{"formula": "unsupported (110) nanosheet comprising 6 cationic layers of t-Hf₀.₅Zr₀.₅O₂ (P42/nmc)", "case": "Miller indices referred to a 3.6 × 3.6 × 5.2 Å cell, alternating Hf and Zr planes, 1 O adsorbed as peroxide per 26 Å² cell on each surface", "xc": "one-shot HSE06 on r²SCAN+rVV10 orbitals and geometries", "remark": "not checked against measurements; it may have no barrier to the lower form; only metastable; the k-mesh can miss a band edge", "ionisation energy (face with the higher vacuum level) [eV]": 8.20, "ionisation energy (face with the lower vacuum level) [eV]": 8.12, "electron affinity (face with the higher vacuum level) [eV]": 2.86, "electron affinity (face with the lower vacuum level) [eV]": 2.78, "computed band gap (counting any surface states) [eV]": 5.35}
{"formula": "a free-standing (001) film of 6 cation layers cut from monoclinic (P21/c) ZrO2", "case": "with 2 H2O taken up on each face per 27 Å² cell", "xc": "HSE06 on r²SCAN+rVV10 geometries", "remark": "not checked against measurements; sensitive to the arrangement of H; the k-mesh can miss a band edge", "ionisation energy (mean of both faces) [eV]": 7.17, "electron affinity (mean of both faces) [eV]": 1.85, "computed band gap (counting any surface states) [eV]": 5.32}
{"formula": "unsupported (001) nanosheet comprising 5 cationic layers of m-HfO₂ (P21/c)", "case": "clean surface", "xc": "r²SCAN+rVV10", "remark": "the same calculation in HSE06 missed its lab check; the k-mesh can miss a band edge", "ionisation energy (from the bulk band edge, mean of both faces) [eV]": 7.78}